r²SCAN+rVV10 predicts that C12H18N4O [P-1] has a DOS effective mass md* of the conduction band of 5.5 m_0, an effective conduction band density of states (300 K) of 3.2e+20 cm^-3, a gap to the next-higher conduction band of 0.04 eV, a hole effective mass mp* of 7.0 m_0, a hole density-of-states effective mass of 9.1 m_0 and a Nv at 300 K of 6.9e+20 cm^-3.